Compound  Space group  System  Theory  Remark  Result
covellite CuS  P63/mmc  (0001) surface, 13.7 Å film  r2SCAN meta-GGA  -  N(E) within ~0.2 eV of EF 0.230 states/eV per atom
yttrium disilicide (YSi2)  P6/mmm  (11-20) surface plane, 10.2-Å-thick slab  DFT (PBEsol)  -  N(E) within ~0.2 eV of EF 0.376 states/eV per atom
2H-vanadium disulfide  -  freestanding sheet, 2-layer  PBE+D3(BJ)  -  N(E) within ~0.2 eV of EF 0.343 states/eV per atom; spin polarisation in the vicinity of the Fermi level -23.88 %; largest on-site spin moment 0.800 Bohr magnetons
AgCu  -  thin film exposing the (001) face, ≈9 Å thick, Ag → Ni substitution at the outermost Ag sites  DFT (PBEsol)  doubtful: the average over energy may be far from the value at the Fermi level itself, and can even change the other way  N(E) within ~0.2 eV of EF 0.907 states/eV per atom
CoFe  -  (110) film, about 10 Å thick, with Ti for the outermost Fe  DFT (PBEsol)  -  N(E) within ~0.2 eV of EF 0.800 states/eV per atom; spin polarisation in the vicinity of the Fermi level -10.86 %; largest on-site spin moment 2.739 Bohr magnetons
ScTaMnCo(1 1 0)  P4mm  8.6-Å-thick slab  DFT (PBEsol)  doubtful  N(E) within ~0.2 eV of EF 1.179 states/eV per atom
Ti3CN2(0 0 1)  I4/mmm  19.1-Å-thick slab  DFT (PBE)  -  N(E) within ~0.2 eV of EF 0.343 states/eV per atom
SnSTe  P3m1  sheet, 4 layers  DFT-LDA  -  N(E) within ~0.2 eV of EF 0.357 states/eV per atom
Cu2NiSn(0 0 1)  Cmcm  8.6-Å-thick slab  DFT (PBEsol)  -  N(E) within ~0.2 eV of EF 0.503 states/eV per atom
Mg2Bi(0 1 0)  Amm2  5.3-Å-thick slab  PBEsol+D3  -  N(E) within ~0.2 eV of EF 0.398 states/eV per atom
HfTiMo2C4(0 1 0)  C2/m  4.7-Å-thick slab  DFT (PBE)  -  N(E) within ~0.2 eV of EF 0.404 states/eV per atom
RuIr(11-20)  R-3m  6.7-Å-thick slab  r2SCAN meta-GGA  -  N(E) within ~0.2 eV of EF 1.226 states/eV per atom
MnRhP4  P2/m  -  DFT-LDA  -  N(E) within ~0.2 eV of EF 0.319 states/eV per atom; largest on-site spin moment 0.082 Bohr magnetons
NbS2  P63/mmc  -  DFT (PBE)  -  N(E) within ~0.2 eV of EF 0.843 states/eV per atom
Ag2PdSn  Pmn21  (100) surface, 7.0 Å film  DFT (PBEsol)  doubtful  N(E) within ~0.2 eV of EF 0.475 states/eV per atom
AuCuBi  P4/nmm  -  DFT-LDA  -  N(E) within ~0.2 eV of EF 0.376 states/eV per atom